Simulation summary

the gas-phase dissociative ionization e⁻ + TeH(NEt2) → TeH + NEt2⁺ (rearranged) + 2 e⁻
functional: CCSD(T)//ωB97X-D3(BJ)
remark: not checked against measurements
thermochemical threshold energy at 0 K: 6.79 eV

tetragonal perovskite TiBaO3, K at an interstitial site (K_i)
functional: DD-RSH-CAM
remark: the perfect host is probably unstable at 0 K; a lower state may be missing; this method missed its lab check on levels
emission width at 300 K (hole capture at charge 0): 0.77 eV

aqueous [Zn(C3H4N2)2(OH)(H2O)]⁺, distorted tetrahedral, singlet, ligand bound by 2 ring N, protonated at ring N ×2; ligand, in any protonation state: imidazole
functional: B3LYP-D4/C-PCM with no outer waters
O-H bond length of the most positive H: 0.972 Å
zero-point energy: 480.5 kJ/mol
coordination number of Zn: 4

SiH3Cl at the Si-terminated (111) surface of CoSi2 precovered by 1.3 iPr-amd per nm², 1.49 nm² cell, iPr-amd: N,N'-diisopropylacetamidinate
functional: rev-vdW-DF2
remark: this method missed its lab check on clean surfaces; the clean surface's cell may differ in width
change in adsorption energy from the clean surface (positive if weaker): -0.09 eV

polar orthorhombic (Pca21) Hf0.75Zr0.25O2 with Sc on 12.5% of the cation sites and compensating vacancies on 3.12% of the O sites, unstressed, one Hf21Zr7Sc4O62 special quasi-random structure, single-domain, long axis labelled 1, positive 3 along the polarization relative to the fluorite parent phase
functional: r2SCAN+rVV10
remark: not checked against measurements
piezoelectric constant e31: 0.37 C/m²
piezoelectric constant e32: -1.37 C/m²
piezoelectric constant e15: 0.11 C/m²
piezoelectric constant e24: 0.76 C/m²

second transition state in the aqueous oxidation of the Si-H bond of Si(OSiH3)(SiH3)2-H (a cluster model of silicon's native oxide) by H2O2 with HF, 3 further explicit waters, etchant at 1 mol/L, its parts already together, multistep oxidation; at this point: H-O forms, Si-H breaks, O-O breaks and H transfer
functional: ωB97M-V/SMD//B3LYP-D4
Si-H Wiberg bond order (bond to the leaving group): 0.56
intrinsic atomic orbital charge on the central Si: 0.84 e
intrinsic atomic orbital charge on the leaving H: -0.16 e

V_Ga near the interface of Al2O3 with the (110) face of In0.5Ga0.5As, depth 5.0 Å into In0.5Ga0.5As from interface 1 (top In0.5Ga0.5As(110)/Al2O3 interface), bonded to 4 As
functional: hybrid DFT (HSE06)
remark: one site in one model; a metastable level; includes a wider rearrangement of the stack; not converged with the cell's size; this method missed its lab check
vertical level above valence band of In0.5Ga0.5As (charge -2 to -3): 0.77 eV
relaxation energy after the vertical transition (charge -2 to -3): 0.44 eV
vertical level above valence band of In0.5Ga0.5As (charge -3 to -2): 0.19 eV
relaxation energy after the vertical transition (charge -3 to -2): 0.14 eV
mass-weighted displacement ΔQ between the charge states (-2/-3): 8.1 amu^½ Å

gaseous CMe4, name: neopentane
functional: G0W0@ωB97X-D3(BJ)//ωB97X-D3(BJ)
remark: not checked against measurements
binding energy of occupied level 6 (counted from the highest, with levels of like energy grouped): 22.3 eV
binding energy of occupied level 7 (counted from the highest, with levels of like energy grouped): 25.9 eV

amorphous indium zinc oxide with an atomic In:Zn ratio of 5:1, O atom (bonded to 3 In and 1 Zn; 2.74 Å from the defect) at an O vacancy with one H 3.7 Å away (charge -1; as H on metal; the missing O was bonded to 3 In; the metals nearest to the vacant site are In at 1.9 Å, In at 2.0 Å, In at 2.4 Å, In at 2.7 Å and Zn at 4.0 Å)
functional: DFT (r2SCAN)
remark: such values missed their lab check; a learned potential made the glass; the structure isn't a minimum in HSE06; it may ionize in a larger cell; metals trap two of the electrons, and in HSE06 such forms are almost never as stable as charge +1
quadrupole coupling C_Q of ¹⁷O: 2.12 MHz
field-gradient asymmetry η: 0.89

amorphous In-Ga-Zn oxide (In:Ga:Zn = 10:1:1), defect-free
functional: HSE06 ΔSCF on r2SCAN geometries
remark: such values missed their lab check; a learned potential made the glass
change in the mean binding-energy difference O 1s less Ga 2p (relative to crystalline β-Ga2O3, mean over 7 quenched samples): -0.45 eV
change in the mean binding-energy difference O 1s less Ga 2p (relative to crystalline β-Ga2O3, lowest of 7 quenched samples): -0.54 eV
change in the mean binding-energy difference O 1s less Ga 2p (relative to crystalline β-Ga2O3, highest of 7 quenched samples): -0.32 eV
scatter (1σ) of the change in the mean binding-energy difference O 1s less Ga 2p (over 7 quenched samples): 0.09 eV
change in the mean binding-energy difference O 1s less In 3d (relative to crystalline In2O3, mean over 7 quenched samples): -0.10 eV
change in the mean binding-energy difference O 1s less In 3d (relative to crystalline In2O3, lowest of 7 quenched samples): -0.18 eV

m-ZrO2, N–Sc complex (NO–ScZr), most stable configuration of each charge state
functional: hybrid DFT (HSE06)
remark: the supercell may bias an open shell's anisotropy; not checked against measurements
slope of the formation energy with tensile biaxial strain in the (001) plane (charge +1, Fermi level at the valence band top): -8 meV/%
slope of the formation energy with tensile strain under uniaxial stress along [100] (charge +1, Fermi level at the valence band top): -20 meV/%

SiO2 on Si(110), added Sb atom (bonded to 2 O at 1.94 to 1.95 Å and 1 Si at 2.62 Å; 1.7 Å into the amorphous SiO2 from the interface) at a Si dangling bond (backed by two O and one Si) with Sb in place of the Si (charge 0; 1.7 Å into the amorphous SiO2 from the interface) in a stack
functional: r2SCAN ΔSCF on HSE06 geometries
remark: atoms' shifts narrowly missed their lab check; one small model of the interface
difference of the Sb 3d binding energy from that of gaseous SbH3 (the solid's counted from the valence band maximum of Si, and the gas's from the vacuum level): -6.27 eV

NbN (P-6m2, hexagonal), Os substituting for N (OsN)
functional: DFT (r2SCAN)
remark: not checked against measurements; may not be converged with the cell's size
solution energy (against bulk Os and N2): 11.10 eV

t-phase ZrO2 (P42/nmc) with 6.25% Na (cation-site basis) and 4.69% compensating O vacancies (O-site basis), cell and ions relaxed to zero stress, single Zr30Na2O61 SQS cell
functional: hybrid DFT (HSE06)
remark: not checked against measurements; the tetragonal cell is distorted, and is tetragonal only on average
calculated band gap (counting any defect levels): 5.60 eV

Al4Sb3As (P-43m, cubic), Zn substituting for Al (ZnAl), ordered phase of the alloy
functional: DD-RSH-CAM
remark: spin-orbit coupling matters here, and is left out; may be too deep; this method missed its lab check
transition level above valence band (0/-1): 0.31 eV
transition level below conduction band (0/-1): 1.16 eV

antipolar orthorhombic ZrO2 (Pbca) with 3.12% N substitution on the anion sublattice and 1.56% compensating vacancies on the O sublattice, epitaxially constrained to the polar phase's -2% biaxially strained (001) plane, in its own most stable orientation, Zr32O61N2 cell
functional: r2SCAN+rVV10
effective coordination number of Zr: 6.7
mean bond length of Zr: 2.148 Å
effective coordination number of O: 3.4
mean bond length of O: 2.146 Å
effective coordination number of N: 3.8
mean bond length of N: 2.133 Å

amorphous Al2O3 with 7.2 F per nm², C atom (bonded to 3 H and C) of intact adsorbed Pt(MeCp)Me3, coverage 0.90 per nm²
functional: PBEsol ΔSCF on r2SCAN+rVV10 geometries
remark: not checked against measurements; one small patch, and a learned potential made the glass; the surface is metastable, as it has a lower form
core-level C 1s binding-energy shift (relative to C bonded to 3 H and C in gaseous Pt(MeCp)Me3): 0.11 eV

Ta(110) with 3.3 F/nm² on the terrace, etch step *TaF3 + *F → TaF4(g) (the Ta is an adatom, and takes F from the terrace), 1.23 nm² supercell
functional: RPBE//r2SCAN+rVV10
remark: not checked against measurements; a lower path may exist
reverse barrier (from the adsorbed products): 0.64 eV

amorphous In-Ga-Zn oxide (In:Ga:Zn = 4:1:1), O atom (bonded to 3 In at 2.04 to 2.13 Å), defect-free, quenched sample 7
functional: LAK on r2SCAN geometries
remark: such values missed their lab check; a learned potential made the glass
quadrupole coupling C_Q of ¹⁷O: 4.57 MHz

F-adsorbed Si(100) (θ = 13.5 F/nm², clean starting surface: p(2×2), buckled dimers), reaction F(g) → F(surface), 1.18 nm² supercell
functional: rev-vdW-DF2//r2SCAN+rVV10
remark: r2SCAN+rVV10 missed its lab check on metals; a rebuilt layer, which a real surface needn't reach
mean reaction energy (from zero up to this coverage): -5.46 eV

polar orthorhombic (Pca21) ZrO2 with Nd on 6.25% of the cation sites and compensating vacancies on 1.56% of the O sites, biaxially strained (0%) (111) film, single Zr30Nd2O63 SQS, coherent polarization reversal through the tetragonal structure
functional: r2SCAN+rVV10
remark: not checked against measurements
switching barrier: 41.9 meV per formula unit
energy of the reversed state relative to the start, with the dopants left in place: 30.5 meV per formula unit
spontaneous polarization (half the charge switched along c): 47.0 μC/cm²
spontaneous polarization (normal to the film): 27.4 μC/cm²

the reaction Mo(PhEt)2* → Mo(PhEt)* + PhEt* on Mo(110) precovered with 4.6 H per nm², 1.75 nm² cell, PhEt: ethylbenzene
functional: harmonic transition-state theory on RPBE//rev-vdW-DF2
remark: the path may rise further; only an estimate, as no saddle converged; may be too fast, as any rise to the separated fragments isn't counted; the reactant is unbound in this method, so this means little
log10 of the forward rate constant in s⁻¹ (200 °C): 0.0
log10 of the forward rate constant in s⁻¹ (300 °C): 2.1
log10 of the forward rate constant in s⁻¹ (400 °C): 3.6

SiO2 on polar 4H-SiC surfaces, Si vacancy (charge +1; spin moment 1 μB; 1.4 Å into the 4H-SiC from the interface at the C face (000-1) of 4H-SiC; nearest its centre are C at 0.5 Å, C at 1.6 Å and C at 1.7 Å) in a stack
functional: PBEsol on HSE06 geometries
remark: atoms' shifts narrowly missed their lab check; one small model of the interface; atoms move off their sites
initial-state C 1s binding-energy shift caused by the defect (one atom 0.5 Å from the defect's centre): 1.37 eV
initial-state C 1s binding-energy shift caused by the defect (one atom 1.6 Å from the defect's centre): 1.20 eV
initial-state C 1s binding-energy shift caused by the defect (one atom 1.7 Å from the defect's centre, the lower in value of 2 sorts there): 1.12 eV
initial-state C 1s binding-energy shift caused by the defect (one atom 1.7 Å from the defect's centre, the higher in value of 2 sorts there): 1.19 eV
initial-state O 1s binding-energy shift caused by the defect (one atom 2.6 Å from the defect's centre): 2.12 eV
initial-state Si 2p binding-energy shift caused by the defect (mean over 2 atoms 2.9 Å from the defect's centre, the lower in value of 2 sorts there): 0.50 eV

gaseous c-C2H4O, name: ethylene oxide
functional: G0W0@ωB97X-D3(BJ)//ωB97X-D3(BJ)
binding energy of occupied level 1 (counted from the highest, with levels of like energy grouped): 10.9 eV
binding energy of occupied level 2 (counted from the highest, with levels of like energy grouped): 11.9 eV
binding energy of occupied level 3 (counted from the highest, with levels of like energy grouped): 14.2 eV
binding energy of occupied level 4 (counted from the highest, with levels of like energy grouped): 14.3 eV
binding energy of occupied level 5 (counted from the highest, with levels of like energy grouped): 16.8 eV
binding energy of occupied level 6 (counted from the highest, with levels of like energy grouped): 17.8 eV

wurtzite AlN (P6_3mc, hexagonal), C–Zr complex (CN–ZrAl), charge -1, spin 1/2, about Cs symmetry, nucleus: N with 3 Al at 1.84 to 1.88 Å and 1 Zr at 2.09 Å, 2.09 Å from the atom with the most spin, mean of 2 alike
functional: DD-PBE0 on HSE06 geometries
quadrupole coupling eQVzz/h of ¹⁴N: -1.00 MHz
net spin on the atom (in its Voronoi cell): 0.045 electrons

non-defect Si-O bond near the interface of a-SiO2 covered by a-HfO2, 1.3 Å into the amorphous SiO2 from interface 1, total charge 0, reaction: among the atoms of Si-O + NH3, a step that breaks Hf-O, Hf-O, Si-O, Si-N and N-H and forms Si-N and O-H
functional: DFT (r2SCAN)
remark: one path at one site in one model; a more direct path may be much lower; may include a change elsewhere in the stack; not checked against measurements
forward barrier: 1.50 eV
reverse barrier: 1.03 eV

Ti3SiC2 (P63/mmc), K migration by the vacancy mechanism, on Si's site, paired with a vacancy of Si
functional: DFT (r2SCAN)
remark: this method missed its lab check; diffusion in real samples may be far faster
activation energy of diffusion with equilibrium vacancies (against bulk Si): 2.96 eV

bare (110) face of GaAs, F atom (bonded to 2 Ga of the surface) of reacted ClF3 (split into Cl (on As), F (on As) and 2 × F (on Ga)), surface coverage 0.74 nm⁻²
functional: PBEsol ΔSCF on r2SCAN+rVV10 geometries
remark: not checked against measurements; other products may be lower
core-level F 1s binding-energy shift (relative to F bonded to Cl in gaseous ClF3, a mean over 3 such atoms): -3.50 eV

exchange reaction TiF4(g) + GeH4(g) → TiHF3(g) + GeH3F(g)
functional: r2SCAN-D4//ωB97X-D3(BJ)
remark: not checked against measurements
reaction enthalpy at 298 K: 157.5 kJ/mol

CH3O adsorbed on Rh(111) precovered with 1.3 acac per nm², 1.57 nm² cell, acac: acetylacetonate
functional: optB88-vdW//rev-vdW-DF2
remark: the same calculation in rev-vdW-DF2 missed its lab check on clean surfaces; the clean surface's cell may differ in width
change in adsorption energy from the clean surface (positive if weaker): -0.04 eV

Ti vacancy in a stack of amorphous HfO2 between TiN(001) electrodes, within the electrode, d = 4.2 Å from interface 1, site with 6 N bonds, 8.6×10¹³ cm^-2
functional: hybrid DFT (HSE06)
remark: one site in one model; a hybrid's energy for a metal is a doubtful reference; not checked against measurements
formation energy at the electrode's Fermi level (against hcp Ti): 3.30 eV

reaction Al(CH3CH(CH2)CH3)3(g) + Ru(CO)5(g) → RuAl(s) + 3 CH3C(CH2)CH3(g) + 5 CO(g) + 3/2 H2(g)
functional: ωB97M(2) with measured sublimation enthalpies and rev-vdW-DF2's formation energy of the solid
remark: the same calculation in ωB97M-V missed its lab check
reaction enthalpy at 298 K: 3.12 eV